Calculated properties

1. Dy5Os2O12 (space group C2/m): r2SCAN first-stage gravimetric O2 release capacity 0.4 %